We ran DFT (r2SCAN) on monoclinic Ba2In3Sn2 (C2/m) and found that its real permittivity ε′ at 633 nm is 0.81 and its imaginary part of the relative permittivity at 633 nm is 21.